Simulation summary

At the PBE+D3(BJ) level, Sb2STe2 (P3m1) (-1.2% biaxial strain in the (0001) plane) shows a strain energy of 2.186 meV per atom and an average in-plane normal stress (+ tensile, − compressive) of -1.039 GPa.